trifluorosilanol (Si(OH)F3) in C2221, orthorhombic; r2SCAN+rVV10; exfoliation energy: 37.4 meV/Å²
Br2Cd3Se2 in Pmc21, orthorhombic; r2SCAN+D4; exfoliation energy: 9.1 meV/Å²
Ta2Te6Ti in P-31m, trigonal; r2SCAN+rVV10; exfoliation energy: 23.6 meV/Å²
ilmenite-type O3SnTi in R-3, rhombohedral; r2SCAN+rVV10; exfoliation energy: 15.7 meV/Å²
lutetium tritelluride (LuTe3) in Cmcm, orthorhombic; r2SCAN+rVV10; exfoliation energy: 23.6 meV/Å²
F5IPb2Sn in Cm, monoclinic; r2SCAN+rVV10; exfoliation energy: 23.4 meV/Å²
Ge10I2Pb2Te11 in Cm, monoclinic; r2SCAN+rVV10; exfoliation energy: 14.8 meV/Å²
neodymium oxybromide (NdOBr) in P4/nmm, tetragonal; r2SCAN+D4; exfoliation energy: 15.9 meV/Å²; exfoliation energy without the dispersion term: 5.6 meV/Å²
Ga2InSSe2 in P1, triclinic; r2SCAN+rVV10; exfoliation energy: 14.9 meV/Å²
indium(III) sulfide (In2S3) in R3m, rhombohedral; optB86b-vdW; exfoliation energy: 24.5 meV/Å²
BrFPd in P3m1, trigonal; rev-vdW-DF2; exfoliation energy: 19.3 meV/Å²
GeTe4Zr in Cmc21, orthorhombic; r2SCAN+rVV10; exfoliation energy: 22.6 meV/Å²